When gaseous Fe(CO)3(PF3) (name: tricarbonyl(trifluorophosphine)iron) is calculated with ωB97M-V//ωB97X-D3(BJ) (remark: the singlet is spin-contaminated, so the true gap is probably about twice this; a ground state's spin is unsure), the ΔE(triplet → singlet) excluding zero-point energy is 0.38 eV.